Calculated properties

Formula	Symmetry	System	observed	Theory	Remark	Result
rhombohedral La2TeH4	R-3m, no. 166	-	-	r2SCAN	-	energy of formation -1.03 eV per atom
α-cristobalite silica	P43212, no. 96	-	a = 4.978, c = 6.948 Å (α-cristobalite), density = 2.26 g/cm³ (cristobalite, X-ray density, phase in fly ash sintered at 1200 C, X-ray diffraction)	PBEsol	-	lattice constant a 5.047 Å; lattice constant c 7.038 Å; density 2.226 g/cm³; mean distance to the nearest neighbour 1.620 Å
CaWO4	I41/a	-	-	HSE06	-	calculated band gap 5.71 eV
Ta2Nb4CN2	C2	-	-	HSE06	doubtful: it includes the strain energy of another functional's geometry	energy of formation -0.96 eV per atom
orthorhombic Ba2SrO3	Immm, no. 71	+3% uniaxial strain along [010], other dimensions held	-	r2SCAN	-	calculated smallest direct gap 2.838 eV
TaRhPt	Imm2	-	-	PET-OMAD-S (machine-learned potential)	-	bulk modulus 254 GPa
orthorhombic BaScAgS2Se	Cmcm, no. 63	-	-	r2SCAN+D3(BJ)	-	mean electronic relative permittivity 6.822; long-wavelength refractive index (mean over directions) 2.612
In4AlSb5	R3m	-	-	r2SCAN	-	volume 34.0 Å³ per atom
tetragonal Ba2ZrS2Te2	I4/mmm, no. 139	-	-	r2SCAN	-	energy of formation -2.04 eV per atom
orthorhombic Ca2CoNiN2	Pmmm, no. 47	-	-	PBEsol	-	volume 14.3 Å³ per atom
orthorhombic Sr2CdSi	Amm2, no. 38	on the lattice of Sr2InSi	-	r2SCAN	-	calculated band gap 0.00 eV
CrB-type VB	Cmcm	+2.4% biaxial strain in the (100) plane	-	HSE06	-	density of states within about 0.2 eV of the Fermi level 0.226 states/eV per atom; mean Fermi velocity 4.937 10⁵ m/s; energy relative to the unstrained cell 21.15 meV/atom; mean in-plane stress, positive in tension 15.47 GPa